Calculated properties

MgGa2SnN4 (Pmn21) / r2SCAN+rVV10 / V/N: 12 Å3/atom
Pr2Ni2Hg (Cmmm) / r²SCAN / V/N: 22 Å3/atom
HoH2Cl (R-3m) / r2SCAN+rVV10 / formation energy per atom: -1.4 eV per atom
CaNiIn2 intermetallic (Cmcm), (041) surface plane, without spin polarization / r²SCAN / electron work function: 3.5 eV
orthorhombic ZnAs / r2SCAN+rVV10 / shear modulus G: 45 GPa / E-modulus: 113 GPa
Cu3Al4 intermetallic (Ia-3d), (310) surface plane / r²SCAN / specific surface energy: 1.4 J m⁻²
cerium zirconium oxide (Ce5Zr3O16) (C222), (110) surface plane / r²SCAN / specific surface energy: 1.3 J m⁻²
CaTi5O11 (Pnma) / HSE06 / formation energy per atom: -3.2 eV per atom
MnFeCo6 intermetallic (Amm2) / r²SCAN / net magnetic moment μ: 2.2 μB/atom
HgAu2GeSeS3 (Cm), (010) surface plane / the study of adsorption in HSE06 (starting from r2SCAN's structures) / adsorption energy E_ads of CO calculated with the HSE06 hybrid functional: -0.06 eV
Gd11LuAl20O48 (F222) / r²SCAN (remark: the magnetic order is undecided) / max. atomic moment: 6.87 μ_B / magnetic polarization J: 0.09 T / energy advantage of parallel spin alignment over the best alternative arrangement: -1 meV per magnetic atom
lanthanum palladium silicide (LaPd6Si4) (P-6m2) / r²SCAN / formation energy per atom: -0.8 eV per atom
SrAl2Te4 (I422) / HSE06+D3 / computed smallest direct band-gap energy Eg,dir: 2.33 eV / computed electronic band gap Eg with SOC included: 1.86 eV / crystallographic density Dx: 5.00 g cm⁻³ / energy above the convex hull of competing phases: 16 meV per atom
MgHg2Se2S (Cmc2_1), Cu_i / r2SCAN+rVV10 / effective volume of one added copper atom: 17.1 Å^3 / change in total magnetic moment of the cell on adding one Cu atom: 0.00 μ_B
DyNbO4 (I41/a) / r²SCAN / V/N: 12 Å3/atom
tetragonal Sr2CaWO6 / r2SCAN+rVV10 / net magnetic moment μ: 0.0 μB/atom